{"compound": "Ba2CuO2Br", "space_group": "R-3m", "method": "r2SCAN+rVV10", "shear modulus μ [GPa]": 15.1, "Young's modulus [GPa]": 41.0, "Poisson's ratio": 0.36, "ρ_calc [g/cc]": 4.85, "bulk modulus under hydrostatic loading [GPa]": 47.6, "A^U": 0.86}